Computed values

ZrHfO4 (Pc, monoclinic), Si_Hf-O_i associate, ordered alloy / r2SCAN (remark: some electrons of Si_Hf–O_i(-4) may be the host's own; Si_Hf–O_i(-4) may not be converged) / E(4−/2−) - E_VBM 4.56 eV
BaZn3Sn4O12 (Im-3), F on O's site / r2SCAN with HSE06 band edges / E(0/+) - E_VBM 2.95 eV / E_CBM - E(0/+) 0.01 eV
C-type Y2O3, Li_Y center, 8a position with (x, y, z) = (0, 0, 0) / HSE06 / E(2+/3+) - E_VBM 0.26 eV / E_CBM - E(2+/3+) 5.39 eV / E(+/2+) - E_VBM 1.16 eV / E_CBM - E(+/2+) 4.49 eV
cubic perovskite SrSiO3, Li_Sr center / DD-RSH-CAM (remark: further charges may be stable) / E(−/+) - E_VBM 1.20 eV / E_CBM - E(−/+) 4.93 eV
ZnLa2BaO5 (I4/mcm, tetragonal), v_O center, direct coordinates 0 0 0, Wyckoff symbol 4c / DD-RSH-CAM (remark: further charges may be stable) / E(0/2+) - E_VBM 3.87 eV / E_CBM - E(0/2+) 1.92 eV
rutile GeO2, v_Ge center / HSE06 / E(0/+) - E_VBM 0.72 eV / E_CBM - E(0/+) 3.01 eV / E(3−/0) - E_VBM 1.91 eV / E_CBM - E(3−/0) 1.82 eV / E(4−/3−) - E_VBM 2.18 eV / E_CBM - E(4−/3−) 1.55 eV
CuAu-ordered GaAlAs2 (P-4m2), Ga vacancy / r2SCAN with HSE06 band edges (remark: further charges may be stable) / E(−/+) - E_VBM 0.58 eV / E_CBM - E(−/+) 1.27 eV / E(2−/−) - E_VBM 0.60 eV / E_CBM - E(2−/−) 1.25 eV / E(3−/2−) - E_VBM 1.16 eV / E_CBM - E(3−/2−) 0.68 eV
SbAsSe3 (Pnma, orthorhombic), As_i center / HSE06 / E(+/3+) - E_VBM 0.80 eV / E_CBM - E(+/3+) 0.13 eV